Computed values

Within r2SCAN+rVV10, interstitial C at the coincidence interface of Si-terminated CoSi2(111) with two sheets of graphene (most stable site, one solute atom per 1.10 nm², matched at 3:7 surface cells, rotated by 10.9°, graphene strained by 0.1% and 0.1%) (remark: an idealized interface, with no sites tried inside the graphene) is found to have a shortest C-Si distance from the solute of 1.77 Å, a shortest C-Co distance from the solute of 1.83 Å, a net Bader charge of the C solute of -1.95 e, a local magnetic moment of the C solute from Hirshfeld analysis of 0.00 μB and a Voronoi cell volume of the C solute of 12.0 Å3.

Within DFT-r2SCAN, interstitial C at the coincidence interface of tetragonal MoSi2(110) with β-Si3N4(0001) (lowest-energy site, one solute atom per 0.53 nm², 3:1 surface unit cell match, twist angle 29.9°, Si3N4 strain 3.1% and 2.8%) (remark: an idealized interface, with no sites tried inside the Si3N4) is found to have a shortest C-Si distance from the solute of 1.85 Å, a shortest C-Mo distance from the solute of 2.12 Å, a net Bader charge of the C solute of -2.27 e, a local magnetic moment of the C solute from Hirshfeld analysis of 0.00 μB and a Voronoi cell volume of the C solute of 9.8 Å3.

Within DFT-r2SCAN, interstitial C at the Σ5 (310)[001] STGB in CaF2-type NiSi2 (most stable site, solute coverage of 1 atom per 0.92 nm²) is found to have a shortest C-Si distance from the solute of 1.90 Å, a shortest C-Ni distance from the solute of 2.09 Å, a net Bader charge of the C solute of -2.60 e and a Voronoi cell volume of the C solute of 9.9 Å3.

interstitial C at the coincidence interface of tetragonal MoSi2(110) with TiN(001) (most stable site, one solute atom per 1.06 nm², matched at 6:12 surface cells, rotated by 1.7°, TiN strained by 2.7% and -3.8%) was studied in DFT-r2SCAN (remark: an idealized interface, with no sites tried inside the TiN), where its shortest C-Si distance from the solute equals 1.76 Å, its shortest C-Ti distance from the solute equals 2.05 Å, its shortest C-Mo distance from the solute equals 2.36 Å, its net Bader charge of the C solute equals -2.35 e and its Voronoi cell volume of the C solute equals 10.0 Å3.